{"compound": "SiI4/TiN(100) adsorption system with a bare substrate", "system": "coverage 0.86 × 10¹⁴ cm⁻², molecular state", "method": "rev-vdW-DF2", "remark": "partly dissociated, with a bond stretched by over 18%; at best metastable, as a reacted form is lower in r2SCAN+rVV10", "shortest I-Ti bond length between adsorbate and surface [angstrom]": 2.86}
{"compound": "pristine (0001) face of beta-Si3N4", "system": "band of the C-H stretch of CH2 bonded to C and N (the 3rd highest in wavenumber of 3 such; one mode per cell) at the reacting site after the step Hf(NEtMe)4 → Hf(NEtMe)3* + NEtMe*, 1.5 nm² surface cell", "method": "rev-vdW-DF2", "remark": "the product may have lower forms", "d_avg of the bonds involved in the stretching mode [angstrom]": 1.120}
{"compound": "diamond-cubic germanium", "system": "pair made of a carbon substitutional and a silicon substitutional, at the measured lattice, charge 0, atom: Ge with 1 C at 2.12 Å and 3 Ge at 2.50 to 2.51 Å, 2.1 Å from the defect", "method": "PBEsol ΔSCF on r2SCAN geometries", "remark": "such values missed their lab check; one k-point can split like atoms by about 0.3 eV; less sure, as charge may have moved towards the hole", "Ge 2p core-level binding energy shift from the defect-free crystal [eV]": 0.33}
{"compound": "In-Ga-O in the amorphous phase (In:Ga at. ratio 3:1)", "system": "O atom (bonded to 2 In and 1 Ga; to 3 In and 1 Ga without the defect; 2.97 Å from the defect) at interstitial H (charge -1; as H on metal; nearest metals In at 1.8 Å, In at 2.0 Å, Ga at 3.3 Å, Ga at 3.4 Å and Ga at 3.5 Å)", "method": "DFT-r2SCAN", "remark": "such values missed their lab check; a learned potential made the glass; usually not the lowest form at this charge; includes a lasting rearrangement of the glass; the sign means little, as η is near 1", "nuclear quadrupole coupling constant C_Q of ¹⁷O [MHz]": 3.94, "quadrupolar asymmetry parameter ηQ": 0.92}